{"formula": "Al3PAs2", "sg": "P3m1, No. 156", "case": "neutral vacancy on the As sublattice (site 1 of 2), 54-atom cell", "xc": "LDA", "remark": "doubtful: the moment doesn't fit the electron count, so bands are partly filled on this k-mesh", "total spin magnetic moment of the cell [μB]": 0.772, "largest local spin magnetic moment μ_spin [μB]": 0.045}
{"formula": "rocksalt BaO", "sg": "Fm-3m, No. 225", "case": "Cl replacing O, 1 in 16", "xc": "optB88-vdW", "remark": "doubtful: the moment doesn't fit the electron count, so bands are partly filled on this k-mesh", "total spin magnetic moment of the cell [μB]": 0.767, "largest local spin magnetic moment μ_spin [μB]": 0.010}
{"formula": "GeSiO4", "sg": "Cmmm, No. 65", "case": "Ag replacing Si, under -1.5% of biaxial strain in the (001) plane ({001} on the underlying tetragonal axes), 1 in 8", "xc": "PBEsol", "total spin magnetic moment of the cell [μB]": 1, "largest local spin magnetic moment μ_spin [μB]": 0.309}
{"formula": "GeSi11", "sg": "Cm, No. 8", "case": "neutral vacancy on the Si sublattice (site 1 of 11), 36-atom cell", "xc": "PBEsol", "remark": "doubtful", "total spin magnetic moment of the cell [μB]": 0.500, "largest local spin magnetic moment μ_spin [μB]": 0.093}
{"formula": "Li2TaSbO6", "sg": "R3, No. 146", "case": "neutral vacancy on the Li sublattice (site 1 of 2), 40-atom cell", "xc": "r2SCAN", "total spin magnetic moment of the cell [μB]": 1, "largest local spin magnetic moment μ_spin [μB]": 0.069}
{"formula": "H4CoO2Cl2", "sg": "C2/m", "case": "Ni substituting for Co, 1 in 4", "xc": "TPSS", "total spin magnetic moment of the cell [μB]": 11, "largest local spin magnetic moment μ_spin [μB]": 2.592}
{"formula": "HfSSe", "sg": "P3m1, No. 156", "case": "Ta replacing Hf, 1 in 9", "xc": "PBE", "remark": "doubtful", "total spin magnetic moment of the cell [μB]": 0.213, "largest local spin magnetic moment μ_spin [μB]": 0.096}
{"formula": "WTi3O8", "sg": "Cmmm, No. 65", "case": "neutral vacancy on the O sublattice (site 2 of 3), 24-atom cell", "xc": "PBE", "total spin magnetic moment of the cell [μB]": 3.313, "largest local spin magnetic moment μ_spin [μB]": 0.351}
{"formula": "W2SSe3", "sg": "P3m1, No. 156", "case": "neutral vacancy on the W sublattice (next to 3 S and 3 Se), 24-atom cell", "xc": "PBEsol", "remark": "doubtful", "total spin magnetic moment of the cell [μB]": 0.158, "largest local spin magnetic moment μ_spin [μB]": 0.021}
{"formula": "Al5P3As2", "sg": "R3m, No. 160", "case": "Sn replacing As (site 1 of 2), 1 in 8", "xc": "LDA", "remark": "doubtful: the moment doesn't fit the electron count, so bands are partly filled on this k-mesh", "total spin magnetic moment of the cell [μB]": 0.555, "largest local spin magnetic moment μ_spin [μB]": 0.094}
{"formula": "Rb3Mn2Cl7", "sg": "I4/mmm, No. 139", "case": "O replacing Cl (site 3 of 3), 7.14% O", "xc": "PBE", "total spin magnetic moment of the cell [μB]": 19}
{"formula": "WSTe", "sg": "P-6m2, No. 187", "case": "neutral vacancy on the W sublattice (next to 6 S), 36-atom cell", "xc": "rVV10", "remark": "doubtful", "total spin magnetic moment of the cell [μB]": 0.458, "largest local spin magnetic moment μ_spin [μB]": 0.069}
{"formula": "SnSi5C6", "sg": "P31m, No. 157", "case": "neutral vacancy on the C sublattice (site 2 of 3), 36-atom cell", "xc": "PBE", "remark": "doubtful: the moment doesn't fit the electron count, so bands are partly filled on this k-mesh", "total spin magnetic moment of the cell [μB]": 0.528, "largest local spin magnetic moment μ_spin [μB]": 0.101}
{"formula": "fluorite-type SrCl2", "sg": "Fm-3m, No. 225", "case": "neutral vacancy on the Sr sublattice, 24-atom cell", "xc": "r2SCAN", "total spin magnetic moment of the cell [μB]": 1.986, "largest local spin magnetic moment μ_spin [μB]": 0.176}
{"formula": "KFeTe2", "sg": "C2/c, No. 15", "case": "Co replacing Fe, under +3% of biaxial strain in the (010) plane, 1 in 8", "xc": "r2SCAN", "remark": "doubtful: the moment doesn't fit the electron count, so bands are partly filled on this k-mesh", "total spin magnetic moment of the cell [μB]": 1.698, "largest local spin magnetic moment μ_spin [μB]": 3.331}
{"formula": "Zr3N4", "sg": "I-43d, No. 220", "case": "neutral vacancy on the Zr sublattice, 28-atom cell", "xc": "PBE", "total spin magnetic moment of the cell [μB]": 4, "largest local spin magnetic moment μ_spin [μB]": 0.388}
{"formula": "AlGaCl6", "case": "Pb substituting for Ga in a sheet, 1 in 4", "xc": "PBE+D3", "total spin magnetic moment of the cell [μB]": 1, "largest local spin magnetic moment μ_spin [μB]": 0.215}
{"formula": "H4NF", "sg": "P6_3mc, No. 186", "case": "C replacing N, 1 in 6", "xc": "r2SCAN", "total spin magnetic moment of the cell [μB]": 1, "largest local spin magnetic moment μ_spin [μB]": 0.424}
{"formula": "Pb2FeTaO6", "sg": "Fm-3m, No. 225", "case": "neutral vacancy on the Pb sublattice, 40-atom cell", "xc": "PBEsol", "remark": "not the ground state; doubtful: the cell isn't fully relaxed", "total spin magnetic moment of the cell [μB]": 16.8, "largest local spin magnetic moment μ_spin [μB]": 3.276}
{"formula": "Cd2Mn3O8", "sg": "P63mc", "case": "N substituting for O (next to 3 Mn), 1 in 16", "xc": "PBE", "total spin magnetic moment of the cell [μB]": 17, "largest local spin magnetic moment μ_spin [μB]": 2.436}
{"formula": "Mg2CdZnO4", "sg": "P3m1", "case": "neutral Mg vacancy (site 2 of 2), 32-atom cell", "xc": "MS2", "total spin magnetic moment of the cell [μB]": 1.997, "largest local spin magnetic moment μ_spin [μB]": 0.459}
{"formula": "alpha-CaAlF5", "sg": "C2/c", "case": "Pb substituting for Al, 1 in 4", "xc": "PBE", "total spin magnetic moment of the cell [μB]": 1, "largest local spin magnetic moment μ_spin [μB]": 0.166}
{"formula": "HfO2", "sg": "P42/nmc", "case": "Nb substituting for Hf, under -2% of biaxial strain in the (001) plane, 1 in 8", "xc": "r2SCAN", "total spin magnetic moment of the cell [μB]": 1, "largest local spin magnetic moment μ_spin [μB]": 0.779}
{"formula": "Mg2SnSiO6", "sg": "R3, No. 146", "case": "Al replacing Si, 1 in 7", "xc": "PBEsol", "total spin magnetic moment of the cell [μB]": 0.979, "largest local spin magnetic moment μ_spin [μB]": 0.043}